Computed values

trigonal selenium by rev-vdW-DF2 => theoretical widest band gap in the vicinity of the Fermi level 0.549 eV, theoretical energy separation between the highest filled and lowest empty states 0.549 eV [lab value: band gap 1.86 eV]
In$_{2}$Mg$_{6}$N in Fm-3m by vdW-DF3-opt1 => DOS near E$_{F}$ (about ±0.2 eV) 0.455 states/eV per atom
MoHf$_{4}$Ge$_{3}$ in I4/mcm, (1 0 1) facet, 11.7 Å film by r2SCAN => DOS near E$_{F}$ (about ±0.2 eV) 0.572 states/eV per atom
Ti4MoSi3 in Cmmm, neutral O interstitial, 32-atom cell by PBEsol => DOS near E$_{F}$ (about ±0.4 eV) 0.761 states/eV per atom
monoclinic hafnium oxide in P2$_{1}$/c, substitutional Y impurity at the Hf site, 12.5% Y by LDA (remark: doubtful) => total spin magnetic moment of the cell 0.017 μB, max. atomic spin moment m$_{s}$ 0.003 μB
VSi2 in P3212, Zr substituting for V, 1 in 9 by r2SCAN => ΔE$_{sub}$ 0.7 eV
dimolybdenum carbide in Pnnm, (0 1 0) facet, 10.4 Å film by r2SCAN => electron work function 3.7 eV [lab value: Mo2C (phase not stated): work function 4.74 eV]
BaLaPd2As2 in P-3m1, neutral Pd vacancy, 24-atom cell, from the pure elements by PET-OMAD-S (machine-learned potential) => ΔE$_{f}$ 1.1 eV